DFT results

| formula | system | functional | minimum N-W distance from the solute [Å] | Bader charge on the N solute atom [e] | Voronoi atomic volume of segregated N [Å^3] |
|---|---|---|---|---|---|
| bcc W Σ3 (112)[1-10] symmetric tilt grain boundary containing N solute | lowest-energy site, one solute atom per 0.74 nm² | DFT (r2SCAN) | 2.02 | -1.66 | 9.4 |